Calculated properties

[PBE0] FeRhO3 in P63/mmc: volume = 10.6 Å³ per atom
[r2SCAN+U] Mn(SO4)(OH) in C2/c: volume = 11.0 Å³ per atom